First-principles data

When the reaction C6H4N3* + H2 → benzotriazole + H* at a full inhibitor layer of benzotriazole (bound by benzotriazole → C6H4N3* + ½ H2; 4.7 per nm²) on bare Cu(111) (1.48 nm² cell) is calculated with r²SCAN+rVV10 (remark: this method missed its lab check on layers' densities and losses), the apparent activation energy relative to the separated reactants is 0.51 eV, the largest local barrier along the path, from an on-path minimum is 0.41 eV and the reaction energy from the separated reactants to the adsorbed products is -0.48 eV.
When the reaction MoO2Cl2 → MoO2Cl* + Cl* at a full inhibitor layer of butanal (bound by butanal → C4H7O* + ½ H2; 4.0 per nm²) on bare (110) face of tungsten (slab cell with a surface area of 1.48 nm²) is calculated with rev-vdW-DF2//r²SCAN+rVV10 (remark: not checked against measurements), the apparent activation energy relative to the separated reactants is -0.15 eV, the activation barrier relative to the adsorbed state is 0.95 eV and the reaction energy from the separated reactants to the adsorbed products is -0.92 eV.
When the reaction Ru(tmm)(CO)3 → Ru(tmm)(CO)2* + CO (Ru(tmm)(CO)3 = tricarbonyl(trimethylenemethane)ruthenium) at a full inhibitor layer of methanesulfonic acid (bound by MeSO3H + OH* → CH3SO3* + H2O; 3.4 per nm²) on amorphous SiO2 with 4.1 OH per nm² (1.45 nm² cell) is calculated with ωB97M-V//r²SCAN+rVV10 (remark: not checked against measurements; from a constrained structure, not a true saddle; one patch of a glass that a learned potential made; the constraint may raise the top; the slab has a lower form), the apparent activation energy relative to the separated reactants is 2.39 eV, the activation barrier relative to the adsorbed state is 3.12 eV and the TS energy on the inhibited surface relative to that on the uninhibited surface, each at its best site is 1.56 eV.
We ran r²SCAN+rVV10 on the reaction AlMe3 → AlMe2* + Me* (AlMe3 = trimethylaluminium) at a full inhibitor layer of bis(dimethylamino)dimethylsilane (bound by SiMe2(NMe2)2 + H* → SiC4H12N* + C2H7N; 1.8 per nm²) on non-crystalline Al₂O₃ with 7.2 surface OH groups per square nanometer (slab cell with a surface area of 1.11 nm²) (remark: not checked against measurements; from a constrained structure, not a true saddle; one patch of a glass that a learned potential made; the slab has a lower form; the true top may be higher) and found that its apparent activation energy relative to the separated reactants is -0.24 eV, its activation barrier relative to the adsorbed state is 1.46 eV and its TS energy on the inhibited surface relative to that on the uninhibited surface, each at its best site is 1.06 eV.
When the reaction Ru(chd)(CO)3 → Ru(chd)(CO)2* + CO* (Ru(chd)(CO)3 = tricarbonyl(1,3-cyclohexadiene)ruthenium) at a full inhibitor layer of pyridine (bound by pyridine → pyridine*; 2.5 per nm²) on bare (0001) face of ruthenium (slab cell with a surface area of 1.57 nm²) is calculated with r²SCAN+rVV10 (remark: not checked against measurements; the inhibitors move aside, over an unknown barrier; the top may be a constrained point on the way into the layer), the apparent activation energy relative to the separated reactants is 0.39 eV and the TS energy on the inhibited surface relative to that on the uninhibited surface, each at its best site is 4.46 eV.
When the reaction [C2H6N]* + Mo(C6H6)2 → [C2H6N]Mo(C6H6)* + C6H6 at a full inhibitor layer of bis(dimethylamino)dimethylsilane (bound by SiMe2(NMe2)2 → SiC4H12N* + C2H6N*; 1.1 per nm²) on bare TiN(100) surface (slab cell with a surface area of 1.78 nm²) is calculated with rev-vdW-DF2//r²SCAN+rVV10 (remark: not checked against measurements; a structure isn't fully relaxed; from a constrained structure, not a true saddle; the true top may be higher), the apparent activation energy relative to the separated reactants is 1.51 eV.
When the reaction MoCl5 → MoCl4* + Cl* at a full inhibitor layer of ethanol (bound by EtOH + OH* → C2H5O* + H2O; 4.7 per nm²) on non-crystalline Ta₂O₅ with 4.7 surface OH groups per square nanometer (slab cell with a surface area of 1.27 nm²) is calculated with optB88-vdW//r²SCAN+rVV10 (remark: not checked against measurements; an unconfirmed saddle; one patch of a glass that a learned potential made; the slab has a lower form), the apparent activation energy relative to the separated reactants is -0.31 eV and the activation barrier relative to the adsorbed state is 0.39 eV.
When the reaction N-H* + Ru(tmm)(CO)3 → N-Ru(CO)3(tmm·H)* (Ru(tmm)(CO)3 = tricarbonyl(trimethylenemethane)ruthenium) at a full inhibitor layer of HCOOH (bound by HCOOH + NH2* → CHO2* + NH3; 4.3 per nm²) on amorphous Si3N4 with 4.3 NH2 and 4.3 NH per nm² (1.16 nm² cell) is calculated with r²SCAN+rVV10 (remark: not checked against measurements; from a constrained structure, not a true saddle; its edge-sharing tetrahedra may be unusually reactive; one patch of a glass that a learned potential made; the slab has a lower form; the true top may be higher), the apparent activation energy relative to the separated reactants is 0.83 eV, the activation barrier relative to the adsorbed state is 1.45 eV and the TS energy on the inhibited surface relative to that on the uninhibited surface, each at its best site is 0.45 eV.
When the reaction TiCl4 → TiCl3* + Cl* on non-crystalline TiO₂ with 4.1 surface OH groups per square nanometer (slab cell with a surface area of 1.46 nm²) is calculated with r²SCAN+rVV10 (remark: this method missed its lab check on barriers; one patch of a glass that a learned potential made), the apparent activation energy relative to the separated reactants is -1.08 eV.
We ran optB88-vdW//r²SCAN+rVV10 on the reaction O-H* + HfCp(NMe2)3 → O-Hf(C5H5)(NMe2)2* + HNMe2 (HfCp(NMe2)3 = (cyclopentadienyl)tris(dimethylamido)hafnium) on non-crystalline HfO₂ with 6.7 surface OH groups per square nanometer (slab cell with a surface area of 1.19 nm²) (remark: r2SCAN+rVV10 missed its lab check on barriers; a lower path may exist; one patch of a glass that a learned potential made) and found that its apparent activation energy relative to the separated reactants is -1.74 eV.
We ran r²SCAN+rVV10 on the reaction MoCl5 → MoCl4* + Cl* at a full inhibitor layer of acetone (bound by acetone → C3H5O* + ½ H2; 4.6 per nm²), less one molecule per cell, on bare (110) face of molybdenum (slab cell with a surface area of 1.54 nm²) (remark: not checked against measurements; from a constrained structure, not a true saddle; other bonds change too; the inhibitors move aside, over an unknown barrier) and found that its apparent activation energy relative to the separated reactants is -3.62 eV and its activation barrier relative to the adsorbed state is 1.11 eV.
We ran optB88-vdW//r²SCAN+rVV10 on the reaction CoCp2 → C10H9Co* + H* (by C-H scission; CoCp2 = bis(cyclopentadienyl)cobalt) at a full inhibitor layer of aniline (bound by aniline → C6H6N* + ½ H2; 2.0 per nm²) on bare (0001) face of cobalt (slab cell with a surface area of 1.47 nm²) (remark: not checked against measurements; an unconfirmed saddle; the inhibitors move aside, over an unknown barrier) and found that its apparent activation energy relative to the separated reactants is -0.10 eV and its TS energy on the inhibited surface relative to that on the uninhibited surface, each at its best site is 0.92 eV.